Simulation summary

Calculations on an orthorhombic Ta4Ga2N(101) slab in No. 55 with r²SCAN yield a surface energy per unit area of 2.39 J/m^2.
Calculations on a rhombohedral Zn2Ga2O5(11-26) slab in No. 160 with r²SCAN yield a surface energy per unit area of 1.27 J/m^2.
With r²SCAN, we obtain for a monoclinic NaErCl4(010) slab in No. 13 a surface energy per unit area of 0.17 J/m^2.
With r2SCAN+rVV10, we obtain for a monoclinic ordered In1.75Ga0.25Se5(10-1) slab in No. 8 (remark: may be polar) a surface energy per unit area of 0.24 J/m^2.